HSE06 on r2SCAN geometries run on silicon (Si) (Fd-3m, No. 227), interstitial gallium atom at a 90° Shockley partial dislocation, Burgers vector 1/6⟨112⟩, line along ⟨110⟩, glide plane (111), core structure: glide set, with the double-period reconstruction, one defect per 15.4 Å of line (remark: the same calculation in r2SCAN missed its lab check) finished: binding energy to the dislocation (positive = attractive) at a Fermi level 0.09 eV above the VBM = 1.36 eV, binding energy to the dislocation (positive = attractive) at a Fermi level 0.97 eV above the VBM = 1.36 eV